Calculated properties

HSE06 gives an orthorhombic GePt(110) slab (6.2 Å thick film) a calculated VBM–CBM gap of 0.0 eV. In experiments on bulk GePt (B31, Pnma), the band gap is 0 eV (a metal, no gap).
HSE12 predicts that a tetragonal Ir₄Nb₃Zn(110) slab in P4/mmm (10.1 Å thick film) has a calculated VBM–CBM gap of 0.0 eV.
HSE06@PBE predicts that the (100) surface of MgZn2S3 in I-4m2 (5.8 Å film) has a calculated VBM–CBM gap of 3.6 eV.
HISS predicts that the (100) surface of La2Y2Ge2O in I4/mmm (6.8 Å film) has a calculated VBM–CBM gap of 0.0 eV.
HSE06+D3 gives monoclinic Al₃In₃Se₂Te₄ in Cm a calculated VBM–CBM gap of 1.9 eV.
RS-DDH gives tetragonal Cl₅CrFLa in I4mm a calculated VBM–CBM gap of 4.4 eV.
v2-sregTM predicts that monoclinic PdSe₃Sn in P2₁/m has a calculated VBM–CBM gap of 0.0 eV.
HISS+SOC predicts that an orthorhombic HNaSb₂Sr₃(010) slab in Immm (12.2 Å thick film) has a calculated VBM–CBM gap of 0.5 eV.
HISS gives a tetragonal AuBr₄Fr₅(100) slab in I4/mmm (5.2 Å thick film) a calculated VBM–CBM gap of 3.4 eV.
HISS+SOC gives the (010) surface of CdHg2S3 in Cc (18.6 Å film) a calculated VBM–CBM gap of 1.7 eV.
HSE06 gives tetragonal GaInLi₂S₄ in I4̄ a calculated VBM–CBM gap of 3.7 eV.
MS-PBEl gives an orthorhombic NScTi(100) slab in Pnma (10.6 Å thick film) a calculated VBM–CBM gap of 0.0 eV.
HSE06 gives a slab model of the (100) surface of Pt₅Rh (roughly 10 Å in thickness, outermost Pt sites occupied by Ni) a calculated VBM–CBM gap of 0.0 eV.
rev-vdW-DF2 gives a 2D form of 1T-HfTe₂ (1 layer thick) a calculated VBM–CBM gap of 0.0 eV.
PBEsol predicts that a tetragonal Bi₄SeY₅(100) slab in I4/m (19.4 Å thick film) has a calculated VBM–CBM gap of 0.0 eV.
HSE06 gives a hexagonal Mg₅Zn(112̄0) slab in P6̄m2 (4.7 Å thick film) a calculated VBM–CBM gap of 0.0 eV.
HSE06 gives the (110) surface of BaSiF6 in Fm-3m (9.0 Å film) a calculated VBM–CBM gap of 6.7 eV.
HSE12s gives KBiSSe in R3m a calculated VBM–CBM gap of 1.9 eV.
HSE12 gives a tetragonal Cu₈Si(100) slab in I4/mmm (7.5 Å thick film) a calculated VBM–CBM gap of 0.0 eV.
LDA predicts that a tetragonal BInN₂(110) slab in I4̄2d (4.8 Å thick film) has a calculated VBM–CBM gap of 0.5 eV.
HSE06 gives the (11-20) surface of HgAs2 in P-3m1 (9.2 Å film) a calculated VBM–CBM gap of 1.0 eV.
HSE06 predicts that a tetragonal ordered AgCl₀.₅Br₀.₅(110) slab in I4̄2d (4.2 Å thick film) has a calculated VBM–CBM gap of 3.5 eV.
r2SCAN gives the (110) surface of MgCdTe2 in Pmn21 (11.9 Å film) a calculated VBM–CBM gap of 2.3 eV.
WC gives a trigonal CaSn₂Te₃(101̄0) slab in P3̄m1 (7.7 Å thick film) a calculated VBM–CBM gap of 0.5 eV.